Crystal, Symmetry, Case, Method, Density of states within about 0.4 eV of the Fermi energy [states/eV per atom], Spin polarisation near the Fermi level [%], Total magnetization of the cell [Bohr magnetons], Highest spin magnetic moment among all atomic sites [Bohr magnetons]
CoNiO3, R-3, "neutral Ni-on-Co antisite, 40-atom cell", GGA-PBEsol, 0.538, 39.47, 8.721, 0.835